Simulation summary

## Cd4GeI4 (#82)
r2SCAN+rVV10 results
net moment: 0.00 μB/atom

## LiCaP (P63/mmc)
r2SCAN+rVV10 results
energy of formation: -1.18 eV/atom

## cubic perovskite LiSrH3
DFT (PBEsol) results
strongest infrared line: 626 cm⁻¹
strength of the strongest infrared line: 7523 km/mol per formula unit
strength per volume of all the infrared lines: 173.52 km/mol per Å³
share of the strongest infrared line in the strength of all: 82 %
highest vibration at Γ, without the longitudinal shift: 1088 cm⁻¹

## ZrCBr (#12)
r2SCAN+rVV10 results
density: 5.40 g/cm³
energy above competing phases: 130 meV/atom
cohesive energy: 6.15 eV/atom
states at Fermi level: 0.22 per eV per atom

## ScVNi2P2 (#11)
r2SCAN meta-GGA results
calculated band gap: 0.00 eV

## K3YBi2 (P63mc)
HSE06 hybrid DFT results
calculated least direct gap: 1.03 eV

## Rb2TeI2Cl4 (#139)
r2SCAN+rVV10 with independent particles and HSE06's gap results
electronic permittivity by independent particles: 4.80
spread of the onset of absorption between polarisations: 0.01 eV
limiting solar efficiency of a film 500 nm thick: 7.3 %
absorption coefficient at 589 nm: 0.00 per μm

## CsWF7 (Pa-3)
r2SCAN meta-GGA results
energy of formation: -3.02 eV/atom

## Ac2ScAlO6 (#225)
r2SCAN+rVV10 results
density: 8.31 g/cm³
energy above competing phases: 6 meV/atom
cohesive energy: 7.05 eV/atom

## Ga2GeTe (#115)
r2SCAN meta-GGA results
electron mass in the lightest direction: 0.22 mₑ
electron mass in the heaviest direction: 0.27 mₑ
density-of-states mass of the electrons: 0.57 mₑ
electrons' distance to the next band at their edge: 0.68 eV
electrons' least distance to the next band, among the states near their edge: 0.63 eV
hole mass in the lightest direction: 0.33 mₑ

## LiSbS2 (#15)
r2SCAN, of the electrons alone, at long wavelengths results
birefringence: 0.791
refractive index: 3.266

## Sc3Ti2Si3 (#193)
r2SCAN meta-GGA results
remark: the magnetic order is undecided
net moment: 0.26 μB/atom